DFT results

formula	case	functional	remark	ε(+6/+2) − E_VBM, a-In2O3 [eV]
oxygen-vacancy–sulfur complex near the interface of an amorphous HfO2 film on amorphous In2O3	at a depth of 1.0 Å in amorphous HfO2 from interface 1	HISS	one site in one model; includes a wider rearrangement of the stack; its depth differs with its charge; the same calculation in HSE06 missed its lab check	1.73